Simulation summary

LAK on r2SCAN+rVV10 geometries run on HfS₂ (P-3m1) with 2.08% of the S sites occupied by Cl (6.2×10²⁰ cm⁻³), ordered uncharged dopants in a bulk layered crystal, r2SCAN+rVV10-optimized lattice of the undoped material, spin-orbit effects ignored (remark: not checked against measurements) finished: doping-induced shift of the lowest level of the split conduction band edge = -0.061 eV, spectral weight of the lowest level of the split conduction band edge = 27 %, energy shift on doping of the second-lowest component of the split conduction band minimum = -0.012 eV, unfolded spectral weight of the second-lowest component of the split conduction band minimum = 62 %, shift of the third-lowest component of the split CBM relative to the undoped CBM = 0.134 eV, spectral weight of level 3 (third-lowest in energy) of the split conduction band edge = 10 %
LAK on r2SCAN geometries run on InP (F-43m) with N on 3.12% of the P sites (6.1×10²⁰ cm⁻³), periodic array of neutral dopants, at the undoped r2SCAN+rVV10 lattice, no spin-orbit coupling (remark: not checked against measurements) finished: doping-induced shift of the lowest level of the split conduction band edge = -0.475 eV, spectral weight of the lowest level of the split conduction band edge = 64 %, energy shift on doping of the second-lowest component of the split conduction band minimum = 0.424 eV, unfolded spectral weight of the second-lowest component of the split conduction band minimum = 29 %
TASK on r2SCAN geometries run on 1.3×10²¹ cm⁻³ Ti-doped SiC (polytype 4H, P63mc, C-site dopant fraction 2.78%), r2SCAN cell dimensions of the dopant-free crystal, periodic neutral dopants, k site 4-fold coordinated by Si, local point group m, spin-orbit effects excluded (remark: not checked against measurements; the conduction band edge is ill-defined) finished: doping-induced shift of the lowest level of the split conduction band edge = -1.074 eV, spectral weight of the lowest level of the split conduction band edge = 11 %, energy shift on doping of the second-lowest component of the split conduction band minimum = -0.060 eV, unfolded spectral weight of the second-lowest component of the split conduction band minimum = 41 %, shift of the third-lowest component of the split CBM relative to the undoped CBM = 0.568 eV, spectral weight of level 3 (third-lowest in energy) of the split conduction band edge = 27 %
HSE06 on r2SCAN geometries run on F-43m ZnTe with [Ga_Zn] = 1.1×10²¹ cm⁻³ (6.25% of Zn sites), non-SOC calculation, ordered array of charge-neutral dopants, undoped r2SCAN+rVV10 cell parameters (remark: not checked against measurements; its carriers are neither clearly free nor bound; the conduction band edge is ill-defined) finished: majority-spin energy shift due to doping of the lowest-lying state of the split conduction band bottom = -0.842 eV, spectral weight of the lowest sublevel of the split conduction band edge (majority spin) = 36 %, shift of the second-lowest majority-spin component of the split CBM relative to the undoped CBM = 0.194 eV, spectral weight of the second-lowest CBM-derived level (majority spin) = 60 %